Within r²SCAN, the Fe-Au-Al compound Fe2AuAl3 [P4/mmm, No. 123] is found to have an average Bader volume of Fe of 18.5 Å3, an average Bader volume of Au of 22.9 Å3 and an average Bader volume of Al of 6.7 Å3.
the yttrium platinum phosphide YPtP [P6_3/mmc, No. 194] was studied in r²SCAN, where its unscreened intraband plasma energy equals 3.94 eV, its minimum unscreened ħω_p over polarizations equals 3.09 eV, its lowest plasmon energy equals 17.06 eV, its total solar absorptance of an opaque surface equals 53 %, its daylight transmittance of a 10 nm film equals 47 % and its bandwidth of hyperbolic dispersion equals 0.00 eV.
Within r²SCAN, the Ca-Hf-Rh compound CaHf2Rh3 [P4/mmm, No. 123] is found to have a volume per atom of 18.4 Å^3/atom.
Within r²SCAN, the titanium iron arsenide Ti3Fe5As4 [Pm, No. 6] is found to have a volume per atom of 14.1 Å^3/atom.
the Sc-Co-In compound Sc6CoIn2 [P-62m, No. 189] was studied in r²SCAN, where its average Bader volume of Sc equals 14.5 Å3, its average Bader volume of Co equals 33.9 Å3 and its average Bader volume of In equals 39.4 Å3.
Within r²SCAN, the thallium yttrium neptunium oxide Tl2YNpO8 [Cmmm, No. 65] is found to have a 6d-projected electron count per Np site in the occupied bands of 1.7, an occupied Np 6d band center relative to the valence band maximum of -3.75 eV, a 5f-projected electron count per Np site in the occupied bands of 3.5, an occupied Np 5f band center relative to the valence band maximum of -2.51 eV, a 2p-projected electron count per O site in the occupied bands of 4.7 and an occupied O 2p band center relative to the valence band maximum of -2.36 eV.
Within r²SCAN, the Nb-Rh-Au compound Nb2RhAu2 [Immm, No. 71] is found to have a color coordinate L* of 79, a CIE a* of 0.00, a CIELAB b* of 0.00 and a colour coordinate C* (CIELAB) of 0.00.
Within r²SCAN, the Ba-Zn-In compound Ba3Zn2In3 [C2/m, No. 12] is found to have an ε′(633 nm) of -6.3 and an Im(ε) at 633 nm of 14.
dizirconium silicide [Pnma, No. 62] was studied in r²SCAN, where its Zr–Si nearest-neighbor distance equals 2.72 Å.
Within r²SCAN, the silver zinc fluoride Ag3Zn2F8 [C2/m, No. 12] is found to have a mean Bader effective charge Q_B of Ag of 0.91 e, a mean Bader effective charge Q_B of Zn of 1.52 e and a mean Bader effective charge Q_B of F of -0.72 e.
C10H18MnN4O10 [C2/m, No. 12] was studied in r²SCAN+U+rVV10, where its main component V_zz of the EFG tensor at Mn equals -0.97 ×10²¹ V/m², its EFG asymmetry parameter η at the Mn site equals 0.50, its magnitude of C_Q(Mn) equals 7.75 MHz and its maximum manganese nuclear quadrupole resonance (NQR) frequency equals 2.23 MHz.
the Ta-Ni-Ir-Ga compound TaNiIrGa [I-4m2, No. 119] was studied in r²SCAN, where its average Bader volume of Ta equals 12.8 Å3, its average Bader volume of Ni equals 12.0 Å3, its average Bader volume of Ir equals 20.0 Å3 and its average Bader volume of Ga equals 12.1 Å3.